| compound | symmetry | system | method | result |
|---|---|---|---|---|
| KCuTe | P6_3/mmc | Zn replacing Cu, 1/8 substitution | DD-RSH-CAM | calculated widest gap near the Fermi level 1.149 eV; calculated gap between filled and empty levels 0.000 eV |
| Pt8Sn (110) surface | I4/mmm | t_film = 11.8 Å | DFT-r2SCAN | work function 5.51 eV |